Computed values

| Formula | Space group | System | Theory | Remark | d(Ru–Si) of the most stretched bond at shear strain γ = 14% [Å] | d(Ru–Si) of the most stretched bond at shear strain γ = 17.5% [Å] | d(Ru–Si) of the most stretched bond at shear strain γ = 21% [Å] | d(Ru–Si) of the most stretched bond at shear strain γ = 24.5% [Å] | d(Ru–Si) of the most stretched bond at shear strain γ = 28% [Å] | d(Ru–Si) of the most stretched bond at shear strain γ = 31.5% [Å] |
|---|---|---|---|---|---|---|---|---|---|---|
| RuSi | #221 | under (112)[11-1] shear, all other stress components relaxed | r2SCAN | past the first instability in r2SCAN | 2.753 | 2.826 | 2.904 | 2.985 | 3.071 | 3.157 |